When RhPt5 (C2/m) is calculated with AM05 (remark: doubtful: it includes the strain energy of another functional's geometry), the E_form is 0.00 eV atom⁻¹.